{"formula": "Co", "sg": "Fm-3m", "case": "open step edge parallel to [11-2] between (111) terraces, vicinal model: unreconstructed (132), single-height steps, terrace width = 4.9 Å", "xc": "r2SCAN+rVV10 on rescaled PBEsol geometries", "remark": "such dipoles came out smaller than the few measured ones", "step dipole moment per repeat unit (positive when it reduces the work function) [D]": 0.371}
{"formula": "bare Cu(111) surface", "case": "Ge atom (bonded to 4 N) of intact adsorbed Ge(NMe2)4, surface coverage 1.14 nm⁻²", "xc": "PBEsol ΔSCF on r2SCAN+rVV10 geometries", "remark": "not checked against measurements; a 3p hole stands in for the 3d one; the hole is probably overscreened in this small cell", "core-level Ge 3d5/2 binding-energy shift (relative to Ge bonded to 4 N in gaseous Ge(NMe2)4, after adding the adsorbate-free surface's work function) [eV]": 0.70}
{"formula": "OOH adsorbed on Ru(0001) with an Cl precoverage of 5.9 nm⁻²", "case": "periodic surface cell of 1.02 square nanometres", "xc": "rev-vdW-DF2", "remark": "this method missed its lab check on clean surfaces; an adsorbed state may be short-lived; a bond is so stretched that an adsorbate may be little more than its pieces; includes a transfer of charge that depends on the cell, and is probably overstated", "coverage-induced change in adsorption energy from the clean surface (positive if weaker) [eV]": 0.53}
{"formula": "Ga2O3 with an amorphous structure", "case": "Ga atom (neighbours O at 1.85, 1.87, 1.89, 1.97 and 2.12 Å; nearest metal Ga at 3.00 Å; 4.21 Å from the defect) at an O vacancy with one H 2.1 Å away (charge 0; as H on metal; the missing O was bonded to 2 Ga; the metals nearest to the vacant site are Ga at 1.2 Å, Ga at 2.2 Å, Ga at 3.2 Å, Ga at 3.5 Å and Ga at 3.5 Å)", "xc": "r²SCAN", "remark": "not checked against measurements; a learned potential made the glass; this method's Ga and In couplings were 30 to 70% too small in two measured radicals; the isotropic part lacks core polarization; this form is never the stable one in HSE06", "isotropic ⁶⁹Ga hyperfine interaction A_iso [MHz]": 24.0, "gallium-69 principal hyperfine value of least magnitude [MHz]": 22.7, "intermediate-magnitude principal value of the ⁶⁹Ga hyperfine tensor [MHz]": 23.2, "largest-magnitude principal component of the gallium-69 hyperfine interaction [MHz]": 26.2}
{"formula": "bare monoclinic HfO2(001)", "case": "surface Hf atom (bonded to 6 O, and to Cl of the adsorbate; 1.1 Å below the adsorbate-free surface's top heavy atom; one of 2 alike) beside intact adsorbed AlCl3, coverage 0.95 per nm²", "xc": "r2SCAN ΔSCF on r2SCAN+rVV10 geometries", "remark": "its lab check passed, but had no case like this; the surface is metastable, as it has a lower form; its calibration, in a metal, may not carry over; at best metastable, as a reacted form is lower; less sure for a transition metal in a compound", "Hf 4f7/2 binding energy (referenced to the vacuum level of the adsorbate-free surface, calibrated to one measured line) [eV]": 22.34}
{"formula": "hexagonal La2O3", "sg": "P-3m1", "case": "Ge on La's site next to N on O's site, in its lowest form at each charge", "xc": "r²SCAN", "remark": "not checked against measurements", "lowest diagonal component of the elastic dipole tensor in its principal axes, for charge state +2 and a Fermi level at the valence band edge (positive if it swells the crystal) [eV]": -10.8, "middle principal elastic dipole moment at charge +2, Fermi level at VBM (sign convention: positive expands the crystal) [eV]": -3.5, "largest elastic dipole eigenvalue at charge +2, Fermi energy at the valence-band maximum (positive if the lattice expands) [eV]": 5.4}
{"formula": "the reaction BH3* + I* → BH2* + HI* on Mo(110) precovered with 6.2 I per nm²", "case": "1.12 nm² cell", "xc": "r2SCAN+rVV10//rev-vdW-DF2", "remark": "not checked against measurements", "reaction energy relative to isolated adsorbed species, without coadsorbate interactions [eV]": 1.88}
{"formula": "(101)-oriented α-cristobalite SiO2 with 4.9 single surface silanol groups per square nanometer", "case": "etch step (*NH)2(*O)SiF + H(g) → (*NH)2SiHF + *O• (H• breaking the Si-O back bond, from the Si side; NH in place of two of the site's O neighbours), lateral cell size: 1.63 nm²", "xc": "transition-state theory on HSE06-D3(BJ)//r2SCAN+rVV10 with a ωB97M-V cluster correction", "remark": "r2SCAN+rVV10 missed its lab check on barriers; a lower path may exist; semilocal DFT tends to lower or remove radicals' barriers; the saddle may be that of another motion", "log10 of the elementary-step rate per free surface site in s⁻¹ from the gas at p = 1 Torr and T = 25 °C": -34.8, "log10 of the elementary-step rate per free surface site in s⁻¹ from the gas at p = 1 Torr and T = 250 °C": -17.7, "log10 of the elementary-step rate per free surface site in s⁻¹ from the gas at p = 1 Torr and T = 600 °C": -8.7}
{"formula": "S replacing Si at the (211) twin in C11b-structured MoSi2", "case": "Si-site substitution at the site of greatest compression, GB area per solute 0.85 nm²", "xc": "r²SCAN", "remark": "not checked against measurements", "E_seg relative to a substitutional site in bulk MoSi2 (negative if bound) [eV]": -0.61}
{"formula": "the aqueous cleavage of the Al-P bond of AlCl2(H2O)-PH2 (a cluster model of AlP) by OH⁻", "case": "3 further explicit waters, etchant at 1 mol/L, hydrolysis", "xc": "r2SCAN-D4/SMD//B3LYP-D4", "remark": "this method missed its lab check; the change with temperature is unreliable; a lower path may exist; the metal has fewer neighbors than in many solids, so may react far more easily than its film; the metal may hold too few waters; ωB97M-V's barriers on metals are below measured ones", "per-bond log10 TST rate (rate in s⁻¹) for 1 M etchant at T = 80 °C": 6.2}
{"formula": "RhSi", "sg": "Pnma", "case": "Nb solute, rich limits from the elemental reference phases or the onset of spontaneous vacancy formation, neglecting secondary compound phases", "xc": "optB86b-vdW on r2SCAN geometries", "remark": "not checked against measurements", "activation energy for interstitial diffusion at equilibrium under Rh-rich conditions, referenced to the most stable site [eV]": 4.04, "activation energy for interstitial diffusion at equilibrium under Si-rich conditions, referenced to the most stable site [eV]": 4.49}
{"formula": "bixbyite In2O3", "sg": "Ia-3", "case": "Mo on In's site next to a vacancy of In, on the In site with 6 O neighbours at a mean 2.18 Å and the In site with 6 O neighbours at a mean 2.19 Å, net spin 1 μB at charge +1 and 0 μB at charge 0", "xc": "HISS", "remark": "one charge is never the lowest (negative U); such values missed their lab check", "spectral width of the emission at T = 0 K (e⁻ capture, initial q = +1) [eV]": 0.52}
{"formula": "RuSi", "sg": "Pm-3m", "case": "Nb diffusion via vacancies, replacing silicon, with a silicon-site vacancy as its partner", "xc": "r²SCAN", "remark": "not checked against measurements; activation energies built on it missed their lab check", "E_m (3D) [eV]": 4.20, "highest transition-state energy among the impurity hops, referenced to the ground-state impurity–vacancy complex [eV]": 4.20}
{"formula": "amorphous phase of In-Ga-Zn-O with 5:1:6 cation stoichiometry", "case": "O atom (bonded to 1 In, 1 Ga and 1 Zn; 2.84 Å from the defect) at an O vacancy with one H 2.7 Å away (charge -1; as H on metal; the missing O was bonded to 1 In, 1 Ga and 1 Zn; the metals nearest to the vacant site are Ga at 1.6 Å, Zn at 1.7 Å, In at 2.3 Å, Zn at 3.2 Å and Zn at 3.7 Å)", "xc": "HSE06 on r2SCAN geometries", "remark": "such values missed their lab check; a learned potential made the glass; it may ionize in a larger cell; metals trap two of the electrons, and in HSE06 such forms are almost never as stable as charge +1", "¹⁷O quadrupolar coupling constant C_Q [MHz]": -3.74}
{"formula": "antipolar orthorhombic (Pbca) HfO2 with Mg on 6.25% of the cation sites and Nb on 12.5% of the cation sites", "case": "stress-free, one quasi-random Hf26Nb4Mg2O64 cell", "xc": "r2SCAN+rVV10", "effective coordination number of niobium": 6.5, "average bond length l_av of Nb [angstrom]": 2.042, "effective coordination number of hafnium": 6.8, "average bond length l_av of Hf [angstrom]": 2.128, "effective coordination number of magnesium": 6.4, "average bond length l_av of Mg [angstrom]": 2.161}
{"formula": "surface step SiH3CH3* → CH3* + SiH3* on Si-terminated C54-TiSi2(111) with a preadsorbed Ti coverage of 17.6 nm⁻²", "case": "periodic surface cell of 1.36 square nanometres", "xc": "rev-vdW-DF2", "remark": "not checked against measurements; the program warned about an electronic state; an adsorbed state may be short-lived; it may split as it lands", "reaction energy relative to isolated adsorbed species, without coadsorbate interactions [eV]": -0.50}
{"formula": "gas-phase silylation Hf(N(CH3)2)3Cp + Si2H6 → Hf(N(CH3)2)2(SiH3)Cp + SiH3N(CH3)2", "xc": "ωB97X-D3(BJ)", "Hf-Si bond length in the first product (bond formed by the reaction) [angstrom]": 2.72, "MBO(Hf–Si) for the new bond in the first product": 0.91, "Hirshfeld partial charge on the Hf atom of the first product [e]": 0.52, "new Si–N bond length in the second product [angstrom]": 1.72, "Si–N Mayer bond order in the second product (new bond)": 1.11, "partial atomic charge of silicon in the second product (Hirshfeld method) [e]": 0.34}
{"formula": "Ge(100)-(2×1), with one OH and one H on each dimer, and every OH on the same side of the row", "case": "surface O atom (bonded to Ge, and to Si of the adsorbate; 0.1 Å above the adsorbate-free surface's top heavy atom) beside the adsorbed product of the step O-H* + SiH(NMe2)3 → O-SiH(NMe2)2* + HNMe2, coverage 0.78 per nm²", "xc": "r2SCAN on r2SCAN+rVV10 geometries", "remark": "the product may have lower forms", "ground-state Bader charge of O [e]": -1.45, "Bader charge on core-ionised O, counting the hole's positive charge [e]": -0.86}
{"formula": "aqueous cleavage of the Si-C bond of SiF3-C≡CH (a cluster model of a low-k film, as made or after a plasma) by water", "case": "associative pathway in pure water, 3 extra explicit H2O", "xc": "ωB97M-V/SMD//B3LYP-D4", "remark": "this method missed its lab check", "electronic energy change on forming the reactant complex from the isolated reactants [kJ mol⁻¹]": -19.5, "electronic energy ΔE of the first intermediate (an adduct) with the separated reactants as zero [kJ mol⁻¹]": -43.9, "second-step (H transfer) transition-state electronic energy relative to the reactants at infinite separation [kJ mol⁻¹]": -40.6, "INT2 (adduct) electronic energy relative to infinitely separated reactants [kJ mol⁻¹]": -55.5, "relative electronic energy of the third saddle point, Si-C bond breaking and 2 H transfers, referenced to the infinitely separated reactants [kJ mol⁻¹]": 43.4, "ΔE_elec of the product complex vs. separated reactants [kJ mol⁻¹]": -97.6}
{"formula": "GaN", "case": "vacancy–S defect pair (V_N–S_N), charge 0, Cs symmetry, local vibrational mode: the 3rd highest of 3, in a phonon gap", "xc": "PBEsol at r2SCAN's lattice", "remark": "its lab check passed, but had no case like this; the structure may be metastable in r2SCAN", "harmonic wavenumber ν̃ [1/cm]": 344}
{"formula": "hydroxylated wurtzite ZnO(0001), with 5.6 bridging OH per nm²", "case": "reaction O-H* + O-Zn(OH)* → (O)2Zn* + H2O (condensation; following O-H* + ZnMe2 → O-ZnMe* + CH4 and then O-ZnMe* + H2O → O-Zn(OH)* + CH4; the grafted Zn is bonded to one O and one OH of the surface), 1.08 nm² cell", "xc": "transition-state theory on r2SCAN+rVV10", "remark": "not checked against measurements; may be largely strain; the polar slab has an unscreened field; the products lie above the transition state", "log10(k/s⁻¹) at 100 °C": -3.5, "log10(k/s⁻¹) at 200 °C": -0.2, "log10(k/s⁻¹) at 300 °C": 2.0, "log10(k/s⁻¹) at 400 °C": 3.5}
{"formula": "reaction [Sn(H2PO4)(OH)3(H2O)2](aq) ⇌ [Sn(HPO4)(OH)3(H2O)2]⁻(aq) + H⁺(aq)", "case": "ligand, in any protonation state: phosphate", "xc": "r2SCAN-D4/SMD//B3LYP-D4 with no outer waters and a literature proton hydration energy", "remark": "the same calculation in ωB97M-V/SMD missed its lab check; the method's mean absolute error on like measurements is 4.0 log units", "negative base-10 logarithm of the acid dissociation constant at 25 °C": 1.5}
{"formula": "hydroxylated monoclinic ZrO2(-111), with 2.3 terminal OH, 2.3 bridging OH and 2.3 H2O per nm²", "case": "reaction O-H* + Ti(NMe2)4 → O-Ti(NMe2)3* + HNMe2 (first ligand exchange), 1.33 nm² cell", "xc": "r2SCAN+rVV10", "R(H-N) in the transition-state geometry, new bond [angstrom]": 1.27, "R(Ti-O) in the transition-state geometry, new bond [angstrom]": 3.39, "TS bond length of the O–H bond that is cleaved [angstrom]": 1.22, "TS bond length of the Ti–N bond that is cleaved [angstrom]": 2.06, "ν_i(TS), lower bound [1/cm]": 543}
{"formula": "amorphous phase of In-Ga-Zn-O with 2:1:3 cation stoichiometry", "case": "Ga atom (bonded to 5 O at 1.86 to 2.25 Å), pristine structure from quench run 4", "xc": "r²SCAN", "remark": "such values missed their lab check; a learned potential made the glass", "C_Q(⁷¹Ga) [MHz]": -12.0, "quadrupole asymmetry parameter η": 0.57}
{"formula": "wurtzite AlN", "sg": "P63mc", "case": "Y on Al's site next to Y on Al's site, charge -1, spin 1/2, about Cs symmetry, nucleus: Al with 4 N at 1.79 to 1.92 Å, 3.28 Å from the atom with the most spin", "xc": "HSE06", "remark": "the isotropic part lacks core polarization", "smallest-magnitude principal value of the ²⁷Al hyperfine tensor [MHz]": 9.89, "aluminum-27 A-tensor principal value ranked second by magnitude [MHz]": 10.5, "largest-magnitude principal value of the ²⁷Al hyperfine tensor [MHz]": 11.6}
{"formula": "amorphous indium gallium oxide with an atomic In:Ga ratio of 1:2", "case": "O atom (bonded to 3 Ga; 2.19 Å from the defect) at an O vacancy (charge +2; the missing O was bonded to 3 Ga; nearest metals Ga at 1.9 Å, Ga at 2.1 Å, Ga at 2.4 Å, Ga at 3.1 Å and In at 3.3 Å)", "xc": "r²SCAN", "remark": "such values missed their lab check; a learned potential made the glass", "¹⁷O quadrupolar coupling constant C_Q [MHz]": 6.06, "quadrupole asymmetry parameter η": 0.22}
{"formula": "Be-substituted rocksalt SrO (1 Be_Sr per 16-f.u. cell)", "case": "fully optimized at 0 GPa, space group R3m, pseudocubic axes chosen so that a ≤ b ≤ c", "xc": "PBEsol", "remark": "not checked against measurements; includes local shifts around the defects", "polar displacement parallel to a averaged over strontium sites [angstrom]": 0.039, "avg. Sr polar shift ∥ b [angstrom]": 0.039, "mean Sr polar displacement along the c axis [angstrom]": 0.039, "P_ionic from formal oxidation states [μC/cm2]": 13.4}
{"formula": "amorphous HfF4 model", "case": "ligand transfer F* + B(CH3)3 → CH3* + BF(CH3)2, which hands CH3 to a top Hf atom (originally bonded to 6 F), in-plane supercell area: 1.39 nm2", "xc": "RPBE//r2SCAN+rVV10", "remark": "not checked against measurements; one site of one small amorphous model", "E_ads before reaction (negative = bound) [eV]": 0.13, "energy of reaction between the separated reactants and the separated products [eV]": 0.85, "reaction energy from the separated reactants to the adsorbed products, before desorption [eV]": 1.22, "energy change on desorption of the gaseous product [eV]": -0.37}
{"formula": "single Ag atom adsorbed on the W(110) surface at a biaxial tensile strain of 1.5%", "xc": "r2SCAN+rVV10", "remark": "not checked against measurements", "lowest hopping diffusion barrier [eV]": 0.221}
{"formula": "4H-SiC", "sg": "P63mc", "case": "Si on C's site next to interstitial F, on the quasi-cubic site of C, net spin 1 μB at charge +2 and 0 μB at charge +1, in a metastable form at charge +2", "xc": "HISS", "remark": "one charge is never the lowest (negative U); this method missed its lab check", "double donor level (2+/+) above E_v [eV]": 0.29, "double donor level (2+/+) below E_c [eV]": 3.39}
{"formula": "bare TiN(100)", "case": "surface Ti atom (bonded to 5 N and H, and to C of the adsorbate; 0.1 Å below the adsorbate-free surface's top heavy atom) beside the adsorbed product of the step AlMe2* → AlMe* + Me* (earlier: AlMe3 monomer dissociates at its bond to Me), coverage 0.86 per nm²", "xc": "r2SCAN ΔSCF on r2SCAN+rVV10 geometries", "remark": "its lab check passed, but had no case like this; the program warned about the relaxation's electronic state; its calibration, in a metal, may not carry over; the product may have lower forms", "Ti 2p3/2 BE (vs. E_F, one-point calibration to experiment) [eV]": 454.93}
{"formula": "gaseous Ni(Me-amd)2", "case": "name: bis(N,N'-dimethylacetamidinato)nickel", "xc": "B2GP-PLYP-D3(BJ)//ωB97X-D3(BJ)", "remark": "not checked against measurements; this method's vertical and adiabatic electronic energies are in an impossible order, so at least one is poor", "IP_vert [eV]": 6.41}